Calculated properties

hexagonal AlHfTa₂C₂ in P-6m2, Si atom occupying an Al lattice site (SiAl) (next to 6 Al and 6 Ta), sublattice concentration 1/6 | PET-MAD-S 1.6 (machine-learned potential) | energy of substitution 0.1 eV
ScAlN2 in R-3m, Pb substituting for Sc, under +2% of biaxial strain in the (0001) plane ({111} on the underlying cubic axes), 1 in 8 | r²SCAN (remark: doubtful: it includes the strain energy of another functional's geometry) | energy of substitution 8.4 eV
trigonal Si₂CGe in P3m1, Bi atom occupying a Ge lattice site (BiGe), sublattice concentration 1/9 | r²SCAN (remark: doubtful: it includes the strain energy of another functional's geometry) | energy of substitution 3.0 eV
orthorhombic Ti₃WO₈ in Cmmm, Bi atom occupying a Ti lattice site (BiTi) (site 1 of 2), sublattice concentration 1/6 | r²SCAN (remark: doubtful: it includes the strain energy of another functional's geometry) | energy of substitution 6.1 eV
rhombohedral PbSb₂Te₄ in R-3m, Cl atom occupying a Te lattice site (ClTe) (3-fold site), sublattice concentration 1/16 | rev-vdW-DF2 | energy of substitution -0.3 eV
trigonal GaScYN₃ in P3m1, O atom occupying a N lattice site (ON) (next to 3 Ga and 3 Y), (0001)-oriented, in-plane biaxial strain of -3%, 1 of 12 sites doped | GGA-PBE | energy of substitution -2.9 eV
Au5Sn in R32, In substituting for Sn, 1 in 4 | TPSS (remark: doubtful: it includes the strain energy of another functional's geometry) | energy of substitution 0.0 eV
orthorhombic ordered Ge₀.₅Si₀.₅O₂ in C222₁, In atom occupying a Ge lattice site (InGe), sublattice concentration 1/4 | r²SCAN (remark: doubtful: it includes the strain energy of another functional's geometry) | energy of substitution 3.5 eV
trigonal InSc₂N₃ in P-3m1, Zn atom occupying an In lattice site (ZnIn), +3% equibiaxial strain in (0001) ∥ cubic {111}, replacing 1 in every 4 | r²SCAN (remark: doubtful: it includes the strain energy of another functional's geometry) | energy of substitution 1.3 eV
monoclinic ordered Hg₀.₄Zn₀.₆S in Cm, P atom occupying a S lattice site (PS) (site 2 of 5), sublattice concentration 1/15 | PET-OMAD-S+D3(BJ) (machine-learned potential) | energy of substitution 2.4 eV
monoclinic ordered Ge₀.₂₅Si₀.₇₅O₂ in P2/m, Al atom occupying a Si lattice site (AlSi) (site 1 of 2), sublattice concentration 1/12 | GGA-PBE | energy of substitution 0.4 eV
tetragonal AlBSb₂ in P-4m2, Si atom occupying a B lattice site (SiB), sublattice concentration 1/8 | SevenNet-0 (machine-learned potential) | energy of substitution -0.5 eV